a-Ga-Zn-O (cation ratio Ga:Zn = 1:2), Zn atom (bonded to 4 O; 3.41 Å from the defect) at interstitial H (charge +1; as a hydroxyl; nearest metals Ga at 2.5 Å, Zn at 2.5 Å, Zn at 2.8 Å, Ga at 3.0 Å and Zn at 3.3 Å) by HSE06 on r²SCAN geometries (remark: such values missed their lab check; a learned potential made the glass; includes a lasting rearrangement of the glass) → quadrupole coupling C_Q of ⁶⁷Zn 40.3 MHz